DFT results

Compound & Symmetry & Functional & Result \\
\hline
Hg6Te5Se & Pm & DFT-r2SCAN & mean distance from Se to its 4 nearest neighbours 2.729 Å; mean distance from Te to its 4 nearest neighbours 2.842 Å \\
Cu2ZnGeS2TeSe & P1 & DFT-HSE06 & mean distance from Se to its 4 nearest neighbours 2.457 Å \\